First-principles data

Na2Sr3(O2)4 (space group C2/m) / hybrid DFT (HSE06) / net magnetic moment 0.00 μB/atom
K27Li5Si32 (space group P1) / DFT (r2SCAN) / electronic permittivity by r2SCAN 5.31
ordered Sn0.75Ge1.25O3 (space group R-3) / DFT (r2SCAN) / density 5.03 g/cm³ / energy above competing phases 21 meV/atom / cohesive energy 4.80 eV/atom
Hf4TlGaPbN2 (space group P3m1) / DFT (r2SCAN) / volume 17.8 Å³/atom